[GGA-PBE] Li3Si in C2/m: formation energy = -0.18 eV per atom
[r²SCAN+rVV10] CsAgF2 in P4/nmm: net magnetic moment = 0.00 μB per atom
[r²SCAN] TiMnIr2 in Fm-3m: density = 13.97 g/cm³, energy above competing phases = -55 meV/atom, cohesive energy = 6.32 eV/atom, states at Fermi level = 0.12 per eV per atom
[r²SCAN] VB2N2 in P63/mmc: largest atomic moment = 0.89 μB, magnetisation = 0.00 T, size of the spin polarisation at Fermi level = 0.0 %, lead of parallel spins over the best other order = -25.4 meV per magnetic atom
[GGA-PBEsol] BaSrZr2O6 in Imm2, compare: mixture: volume in PBEsol = 14.14 Å³ per atom, formation energy in PBEsol = -3.368 eV per atom
[r²SCAN] AgCrTiSe4 in Ima2: volume = 22.4 Å³ per atom
[r²SCAN] Pt3Ga4Sn3 in Im-3m: net magnetic moment = 0.00 μB per atom
[r²SCAN] CrIr2Pt in P3121: net magnetic moment = 0.47 μB per atom
[GGA-PBE] LaBC7 in Ama2: volume = 11.7 Å³ per atom
[HSEsol] CsRbWO4 in Pnma: volume = 21.4 Å³ per atom
[HSE] Sc2InCl4F3 in P2/m: bulk modulus in HSE06 = 22 GPa, shear modulus in HSE06 = 13 GPa, Young's modulus in HSE06 = 33 GPa
[HSE] Th5O8Se2 in I4/mmm: calculated band gap = 2.12 eV
[GGA-PBEsol] chalcopyrite CdGeAs2 in I-42d: volume = 25.0 Å³ per atom
[r²SCAN+rVV10] K2Cu2HfS4 in C222: density = 4.21 g/cm³, energy above competing phases = 49 meV/atom, cohesive energy = 4.46 eV/atom
[r²SCAN] BaAcSbO4 in I4mm: volume = 19.2 Å³ per atom
[HSE] ThTiGeO6 in Cm: calculated least direct gap = 5.12 eV, density = 6.59 g/cm³, energy above competing phases = 53 meV/atom
[GGA-PBE] Sc2RhAuSb2 in I-42d: formation energy = -0.92 eV per atom
[r²SCAN+U] Ba2FeTaO6 in P4/mmm: formation energy = -2.96 eV per atom
[r²SCAN] Gd2Ag2Zn in P4/mbm: bulk modulus = 65 GPa
[r²SCAN] Mg2Mn2NiAs3 in P63/mmc: net magnetic moment = 0.00 μB per atom
[r²SCAN] LiMn2Ge in F-43m: largest atomic moment = 3.90 μB, magnetisation = 0.21 T, size of the spin polarisation at Fermi level = 90 %
[HSE] Li2YBiI6 in P21/m: calculated band gap = 1.68 eV
[r²SCAN+rVV10] RbYbBr3 in Pnma: net magnetic moment = 0.00 μB per atom
[HSE] LiMnS2 in Pnnm: calculated band gap = 1.51 eV